Q: What does r²SCAN+rVV10 give for perovskite SrZrO3 with 1 Al and 1 Nb both substituting for Zr per 8 formula units (lowest-energy configuration found, zero stress, space group P-1, pseudocubic axes with a ≤ b ≤ c) (remark: this method missed its lab check)?
A: The soft-mode frequency along a is 66 cm-1, the soft-mode frequency along b is 66 cm-1, the soft-mode frequency along c is 66 cm-1, the soft-mode share of the ionic permittivity along a is 0.20, the soft-mode share of the ionic permittivity along b is 0.38 and the soft-mode share of the ionic permittivity along c is 0.24.